With TASK, we obtain for a (10-10) slab of ordered Pb2CdSe2.5Te0.5 [P-3m1] (11.0 Å thick) a computed band gap of 1.44 eV.
Calculations on a 2D sheet of Sn2ZrS2Se4 [C2/m] (1-layer-thick film) with HISS yield a computed smallest direct gap of 1.897 eV.
Calculations on MnTiSrBaSe6 [P3m1] with TM yield a mean density of states in a window of roughly ±0.4 eV centred on EF of 0.365 states/eV per atom, a spin polarization ratio near the Fermi energy of 0.08 % and a highest spin moment of any atom of 2.724 Bohr magnetons.
With r²SCAN, we obtain for a neutral Ni-on-Cu antisite in CuNi4Zr [F-43m] (cell size N_atoms = 24) an average nearest-neighbor outward relaxation at the defect site of -0.008 angstrom and a largest displacement of a host atom of 0.032 angstrom.
With r²SCAN+rVV10, we obtain for a neutral La-site vacancy in Rh4MnLa2Ge3 [P-4m2] (cell size N_atoms = 30) (remark: not the ground state) a mean density of states in a window of roughly ±0.4 eV centred on EF of 0.528 states/eV per atom, a spin polarization ratio near the Fermi energy of -6.56 %, a total spin moment per cell of 12.39 Bohr magnetons and a highest spin moment of any atom of 4.034 Bohr magnetons.
With HSE12, we obtain for a 2D sheet of GeP (germanium phosphide) [R3m] (3L) (remark: doubtful) an EA of 4.28 eV.
With r²SCAN+D3(BJ), we obtain for a neutral Ga-site vacancy (site 4 of 4) in ordered GaSe0.75S0.25 [Pmn21] (cell size N_atoms = 32) an average nearest-neighbor outward relaxation at the defect site of -0.423 angstrom and a largest displacement of a host atom of 0.985 angstrom.
With HSE, we obtain for a P dopant on a N site (3-fold site) in KH8N3 [C2221] (substitution level 1/18) a computed largest energy gap near the Fermi level of 3.318 eV and a computed gap between the highest occupied and lowest unoccupied levels of 3.318 eV.
Calculations on a (010) slab of CuAgCa4N2 [Amm2] (8.8 Å thick) with HSE (remark: doubtful: it includes the strain energy of another functional's geometry) yield a surface energy of 1.10 J/m².
Calculations on Cs2TeI4 [I4/mmm] with HSE yield an average electron effective mass of 0.59 m0.
With r²SCAN+rVV10, we obtain for a (10-10) slab of Sn2Al3RuSc3 [P-62m] (6.0 Å thick) a mean density of states in a window of roughly ±0.2 eV centred on EF of 0.679 states/eV per atom.
With HSE, we obtain for a (010) slab of Ag2GeS3 [Imm2] (11.6 Å thick) an IP of 5.78 eV.